First-principles data

RbSr2IO6 [R-3] by HSE06 hybrid DFT -> calculated band gap 4.56 eV
NaMg(CO3)2 [R-3] by r2SCAN meta-GGA -> calculated band gap 0.00 eV
K3NdBi2Se6 [C2/m] by r2SCAN+rVV10 (remark: 4f levels left out) -> calculated band gap 2.32 eV
Ca5Y7Al16Cr2Si2O48 [P1] by r2SCAN+U -> calculated band gap 0.36 eV
CdMn7O12 [Im-3] by HSE06 hybrid DFT -> calculated band gap 0.00 eV
TiMnIrSi [F-43m] by HSE06 hybrid DFT -> calculated band gap 1.29 eV
C9H16B10N2 [P-1] by r2SCAN+rVV10 -> calculated band gap 4.02 eV
C16H17IN2O3 [P-1] by HSE06 hybrid DFT -> calculated band gap 4.19 eV
YSc2CuAl3Ge2 [Amm2] by r2SCAN meta-GGA -> calculated band gap 0.00 eV
Zr2Mn3Ru [P63/mmc] by r2SCAN meta-GGA -> calculated band gap 0.00 eV
RbV2Br8 [P-1] by HSE06 hybrid DFT -> calculated band gap 0.40 eV
SrRhTeO6 [P312] by HSE06 hybrid DFT -> calculated band gap 1.80 eV